{"formula": "a stack of SiO2 on the polar faces of 4H-SiC (model 2)", "case": "interface 2, the C face, (000-1), of 4H-SiC against SiO2", "xc": "TASK", "remark": "one small model of the interface; the same calculation in HSE06 missed its lab check", "valence band offset (VBM of 4H-SiC less that of amorphous SiO2) [eV]": 2.49, "conduction band offset (CBM of amorphous SiO2 less that of 4H-SiC) [eV]": 3.05}
{"formula": "stack of SiO2 on Si(001) (model 3)", "case": "interface 1", "xc": "r2SCAN", "remark": "one small model of the interface; the same calculation in HSE06 missed its lab check", "height of the Si valence band maximum above that of amorphous SiO2 [eV]": 2.85, "conduction band minimum of amorphous SiO2 relative to the Si conduction band minimum [eV]": 2.76}